Calculated properties

TASK gives N-decorated O vacancy near the interface of amorphous Al$_{2}$O$_{3}$ on amorphous InGaZnO$_{4}$ (d$_{int}$ = 1.2 Å (in a-Al$_{2}$O$_{3}$, from interface #1)) (remark: one site in one model; shallow levels aren't counted; includes a wider rearrangement of the stack) a stable charge with the Fermi level at the VBM of amorphous InGaZnO4 of 4 e and a stable charge with the Fermi level at the CBM of amorphous InGaZnO4 of -1 e. r2SCAN meta-GGA predicts that an O vacancy with added N near the interface of amorphous SiO2 on amorphous InGaZnO4 (3.3 Å into the amorphous InGaZnO4 from interface 1) (remark: one site in one model; shallow levels aren't counted; the passivant doesn't stay bonded at the defect; includes a wider rearrangement of the stack; its depth differs with its charge) has a stable charge with the Fermi level at the VBM of amorphous InGaZnO4 of 4 e and a stable charge with the Fermi level at the CBM of amorphous InGaZnO4 of -1 e.